When the (100) surface of PdNiGe2 in Pmn21 (3.5 Å film) is calculated with PBE, the work function is 4.76 eV.